Computed values

| Formula | Symmetry | Case | Method | Remark | Result |
|---|---|---|---|---|---|
| InAl3Sb4 | Pmm2 | neutral Li interstitial, 32-atom cell | PBE | - | maximum host-atom displacement 0.067 Å |
| PbSnSeTe | R3m | (11-20) surface, 4.4 Å film | PBEsol | - | surface energy 0.3 J/m2 |
| AlFe₄GaO₈ | F-43m, #216 | - | PBE | doubtful: it includes the strain energy of another functional's geometry | ΔHf -1.6 eV/atom |
| orthorhombic Ag₃Sn | - | (100) slab, film thickness 12.2 Å | RPBE | doubtful: it includes the strain energy of another functional's geometry | surface energy 0.4 J/m2 |
| molybdenum sulfide selenide | Pm, #6 | - | HSE06@PBE | - | computed minimum vertical band gap 1.815 eV |
| Pt3Pd2Ni3Si4 | Pm | Ge substituting for Si (next to 2 Ni, 1 Pd and 4 Pt), 1 in 8 | PBE | - | DOS within ~0.4 eV of EF 0.222 states/eV per atom |
| AlGaIn₂O₆ | Pm, #6 | - | LDA | - | computed energy gap 1.4 eV |
| As₇Ga₃In₄ | Cm, #8 | V_In× center (site 2 of 4), 42-site supercell | r2SCAN+rVV10 | doubtful | total magnetic moment per cell 0.911 μB |
| ReSi₄V | - | (100)-oriented slab, t_film ≈ 8 Å, surface ∥ parent {001}_tet, Sn replacing the outermost Si | PBEsol | - | work function 4.8 eV |
| CdNa₂Pb | F-43m, #216 | V_Pb× center, 32-site supercell | PBEsol | - | DOS within ~0.4 eV of EF 0.262 states/eV per atom |
| AsB₁₂P | R3m, #160 | Si_B center (site 1 of 4), sublattice concentration 1/48 | r2SCAN | - | ΔE_sub 4.1 eV |
| NaLi2PS4 | I-4 | Te substituting for S, 1 in 16 | WC | - | computed largest eigenvalue gap in the neighborhood of the Fermi level 1.818 eV; computed occupied-unoccupied gap 1.818 eV |